formula	system	method	lattice constant a [Å]	height between the outermost atoms [Å]
NbS2H	nanosheet	HSE06	3.310	3.240